DFT results

hexagonal GaN, rhodium substitutional on gallium (RhGa), charge +1, spin 1/2, about C1 symmetry, nucleus: Ga with 4 N at 1.93 to 1.94 Å, 3.27 Å from the atom with the most spin | PBEsol on HSE06 geometries (remark: the isotropic part lacks core polarization) | isotropic ⁶⁹Ga hyperfine coupling a: 36.6 MHz | axial ⁶⁹Ga hyperfine coupling b (A∥ = a + 2b): 4.37 MHz